With DFT (PBEsol), we obtain for C2Ru (No. 59) a calculated VBM–CBM gap of 0.0 eV. Calculations on the (11-20) surface of HfMoN2 (No. 187) (film thickness 8.8 Å) with PET-OMat-S (machine-learned potential) yield a specific surface energy of 1.8 J/m². Calculations on the (1 1 1) surface of MgZr3 (No. 221) (film thickness 10.2 Å) with DFT (PBEsol) yield a specific surface energy of 1.6 J/m². With PET-OMat-S (machine-learned potential), we obtain for the (0 1 0) surface of AlInN2 (No. 8) (film thickness 5.0 Å) a specific surface energy of 1.6 J/m².